Computed values

r2SCAN ΔSCF on r2SCAN+rVV10 geometries run on Cu(111) (clean surface), F atom (bonded to C) of intact adsorbed CF, adsorbed at a surface density of 1.14 × 10¹⁴ per cm² (remark: not checked against measurements) finished: core-level F 1s binding-energy shift (relative to F bonded to H in gaseous HF, after adding the adsorbate-free surface's work function) = -3.57 eV, initial-state part of the F 1s shift (relative to F bonded to H in gaseous HF, after adding the adsorbate-free surface's work function) = 1.78 eV, final-state (screening) part of the F 1s shift (relative to F bonded to H in gaseous HF, after adding the adsorbate-free surface's work function) = -5.35 eV
LAK on r2SCAN geometries run on non-crystalline In-Zn oxide of metal composition In:Zn = 1:3, In atom (bonded to 5 O; to 6 O without the defect; 2.66 Å from the defect) at an O vacancy holding two H (charge +2; as one H on metal and a hydroxyl; the missing O was bonded to 3 In and 1 Zn; nearest metals Zn at 2.1 Å, In at 2.1 Å, In at 2.2 Å, In at 2.7 Å and Zn at 2.8 Å) (remark: such values missed their lab check, which had only other elements; a learned potential made the glass) finished: quadrupole coupling C_Q of ¹¹⁵In = 161 MHz